Task: estimate the r2SCAN result for an In atom (neighbours O at 2.07, 2.23, 2.23, 2.23 and 2.25 Å; H at 1.87 Å; nearest metal Ga at 3.02 Å; 1.87 Å from the defect) at interstitial H (charge -1; as H on metal; nearest metals Ga at 1.9 Å, In at 1.9 Å, Ga at 3.2 Å, Ga at 3.2 Å and Ga at 3.4 Å) in amorphous InGaZnO4 (remark: such values missed their lab check, which had only other elements; a learned potential made the glass; usually not the lowest form at this charge; includes a lasting rearrangement of the glass).
Answer: C_Q (e²qQ/h) of ¹¹⁵In 175 MHz and EFG asymmetry parameter η 0.23